Compound & Case & Functional & Remark & Forward activation energy [eV] & Reverse reaction barrier [eV] & Reaction energy (negative = exothermic) [eV] \\
\hline
SiO2 on Si(110) & Si dangling bond (backed by three Si, a centre of the Pb family) near the interface, 0.9 Å into the Si from interface 1, total charge 0, reaction: Si• + HF → Si-F + H & r²SCAN+rVV10 & one path at one site in one model; the released atom ends up bonded, not free; not checked against measurements & 1.03 & 1.20 & -0.17 \\
Si dangling bond (three C back-bonds) near the nitrided SiO$_2$/4H-SiC(0001) and (000-1) interfaces & 0.7 Å into the 4H-SiC from interface 1, the Si face, (0001), of 4H-SiC against nitrided SiO2, total charge 0, reaction: Si-H → bare Si + H in a nearby bond & DFT-HSE06 & one path at one site in one model; the bonds that change differ from those named; this method missed its lab check & 4.34 & 0.39 & 3.95 \\